When the magnesium cadmium mercury telluride Mg4CdHgTe6 in P1, triclinic is calculated with MN15-L, the calculated min. direct gap is 1.974 eV.